Computed values

Compound  System  Theory  Remark  Effective correlation energy U (charge 0) [eV]
Al-on-Si substitutional center near the interface of SiO2 with the polar basal planes of 4H-SiC  4H-SiC(000-1)/SiO2, C face, interface 2, 1.4 Å inside the SiC, site coordination 4 C  HISS  one site in one model; includes a wider rearrangement of the stack; the same calculation in HSE06 missed its lab check  1.79